Simulation summary

## face-centered cubic Al
DFT (LDA) results
DOS within ~0.4 eV of E$_F$: 0.413 states/eV per atom

## LiInO (P4/mmm, #123), neutral O vacancy, under -1.5% of biaxial strain in the (001) plane (on the ordered crystal's own axes), 24-atom cell
DFT-PBEsol results
DOS within ~0.4 eV of E$_F$: 0.173 states/eV per atom

## MoGeSi (I4mm), neutral C interstitial, 27-atom cell
DFT (r2SCAN) results
DOS within ~0.4 eV of E$_F$: 0.192 states/eV per atom

## TiHfSi$_4$ (Amm2, #38), neutral Si vacancy (site 1 of 4), 30-atom cell
DFT-PBE results
DOS within ~0.4 eV of E$_F$: 0.295 states/eV per atom

## lautite (CuAsS), neutral S vacancy, 24-atom cell
DFT-PBE results
DOS within ~0.4 eV of E$_F$: 0.117 states/eV per atom

## MoTiN$_2$ (P$\bar{3}$m1, #164), C substitutional on N, 1 in 18
vdW-DF-C09 results
DOS within ~0.4 eV of E$_F$: 0.387 states/eV per atom

## GaIn$_3$Sb$_4$ (R3m, #160), neutral In on the Sb site (site 4 of 4), 32-atom cell
optB88-vdW results
DOS within ~0.4 eV of E$_F$: 0.175 states/eV per atom

## Ti2SiGe (C2/m), neutral Si-on-Ge antisite, under +2.4% of biaxial strain in the (001) plane (on the ordered crystal's own axes), 36-atom cell
WC results
DOS within ~0.4 eV of E$_F$: 0.613 states/eV per atom

## Ba$_5$Si$_3$ (P4/ncc, #130), La substitutional on Ba (13-fold site), 1 in 20
DFT-PBE results
DOS within ~0.4 eV of E$_F$: 0.636 states/eV per atom

## W$_4$VGe$_3$Si$_7$ (Cm, #8), neutral W vacancy (site 3 of 4), 30-atom cell
DFT (LDA) results
remark: doubtful: the average over energy may be far from the value at the Fermi level itself, and can even change the other way
DOS within ~0.4 eV of E$_F$: 0.281 states/eV per atom

## TaWN2 (P3m1), under -1.2% of biaxial strain in the (0001) plane
revTPSS results
DOS within ~0.4 eV of E$_F$: 0.375 states/eV per atom

## InBNSb (R3m, #160), neutral Sb on the In site, 28-atom cell
optB88-vdW results
DOS within ~0.4 eV of E$_F$: 0.170 states/eV per atom

## Ti$_2$ZrHf$_2$N$_5$ (C2/m, #12)
r2SCAN+D3(BJ)-ATM+SOC results
DOS within ~0.4 eV of E$_F$: 0.383 states/eV per atom

## Zr6GaTe2 (P-62m)
PW91 results
remark: doubtful
DOS within ~0.4 eV of E$_F$: 0.709 states/eV per atom

## Ta2WMoP4 (Amm2), neutral P vacancy (next to 1 Mo, 4 Ta and 1 W), 24-atom cell
DFT-PBEsol results
DOS within ~0.4 eV of E$_F$: 0.449 states/eV per atom

## Si$_2$GeC (P$\bar{4}$m2, #115)
DFT-PBEsol results
DOS within ~0.4 eV of E$_F$: 0.191 states/eV per atom
maximum phonon frequency at Γ (simulation cell): 610.1 cm-1